Pd3PtSe4S4 (space group P-1), -1.5% biaxial strain in the (001) plane by GGA-PBEsol => average of the two in-plane principal stresses (tension taken as positive) -1.703 GPa
orthorhombic ordered Sn0.125Si0.375Ge0.5 (space group Amm2, No. 38), under biaxial strain of -3% in the (001) plane, other dimensions fixed by GGA-PBE => average of the two in-plane principal stresses (tension taken as positive) -5.182 GPa
AgZn3 (space group P-6m2), +2.4% biaxial strain in the (0001) plane by PBE+D4 => average of the two in-plane principal stresses (tension taken as positive) 3.574 GPa
tetragonal RbCdSb (space group P4/nmm, No. 129), under biaxial strain of +2.4% in the (001) plane, other dimensions fixed by GGA-PBEsol => average of the two in-plane principal stresses (tension taken as positive) 1.257 GPa